1. gas-phase dissociative electron attachment e⁻ + Rh(thd)(CO)2 → Rh(thd)(CO)⁻ + CO, thd: 2,2,6,6-tetramethyl-3,5-heptanedionato: r2SCAN-D4//ωB97X-D3(BJ) (remark: not checked against measurements) thermodynamic energy threshold E_thr at 0 K 0.80 eV
2. AlHI(a) → AlH(a) + I(a) on the Al-terminated (001) face of θ-CuAl2: harmonic transition-state theory on RPBE//rev-vdW-DF2 log10(kf/s⁻¹) at 200 °C 10.3, log10(kf/s⁻¹) at 300 °C 10.7, log10(kf/s⁻¹) at 400 °C 10.9, log10 of the reverse rate constant in s⁻¹ at 300 °C, per site at unit coverages 10.2
3. gaseous [AlMe2(OiPr)]2, name: isopropoxodimethylaluminium dimer: ωB97M-V without VV10//ωB97X-D3(BJ) (remark: not checked against measurements) isotropic static electronic polarizability 26.3 Å3
4. clean Mo(110) surface, reaction Mo(MeCp)(CO)2(NO) → Mo(MeCp)(CO)2(NO)* (between the inhibitors; Mo(MeCp)(CO)2(NO) = dicarbonyl(methylcyclopentadienyl)(nitrosyl)molybdenum) at a full inhibitor layer of butanethiol (bound by BuSH → C4H9S* + ½ H2; 5.9 per nm²), less one molecule per cell,, 1.54 nm² surface unit cell: r2SCAN+rVV10 (remark: not checked against measurements; the inhibitors move aside, over an unknown barrier; the top may be a constrained point on the way into the layer) transition-state energy relative to the separated reactants 0.41 eV, transition-state energy relative to the adsorbed state 1.02 eV
5. amorphous phase of InGaZnO4 (270 K/ps quench), O atom (bonded to 3 In; 3.82 Å from the defect) at an O vacancy holding two H (charge 0; as two H on metals; the missing O was bonded to 2 In, 1 Ga and 1 Zn; nearest metals Ga at 1.8 Å, In at 2.2 Å, In at 2.3 Å, Zn at 2.3 Å and In at 3.6 Å): r2SCAN meta-GGA (remark: not checked against measurements; a learned potential made the glass; with the core hole its sign may differ) initial-state contribution to the O 1s binding energy shift from the average over O atoms in the defect-free film -0.61 eV, initial-state O 1s core-level shift (CLS) from the same atom's binding energy in the pristine structure -0.01 eV
6. ZrO2:C (3.12 cat%) in the monoclinic P21/c phase, unstressed, disorder represented by a single Zr31CO64 quasirandom cell: GGA-PBEsol (remark: not checked against measurements) ΔE relative to the polar Pca2_1 phase -54.0 meV per formula unit
7. amorphous Si3N4 with 4.3 NH2 and 4.3 NH per nm², WF6 adsorbed on a full inhibitor layer of acetylacetone (enol) (bound by Hacac + NH2* → C5H7O2* + NH3; 3.4 per nm²), 1.16 nm² cell: r2SCAN+rVV10 (remark: one patch of a glass that a learned potential made; the slab has a lower form) shortest distance from the molecule's F to an inhibitor's H 2.49 Å, z(W, precursor) − z(top heavy atom, undisturbed layer) 1.6 Å, Bader charge of the adsorbate -0.10 e
8. elementary step CH3F* + * → CH3* + F* on Ru(0001): r2SCAN+rVV10//rev-vdW-DF2 (remark: not checked against measurements) reaction energy at infinite separation of the adsorbed species -1.45 eV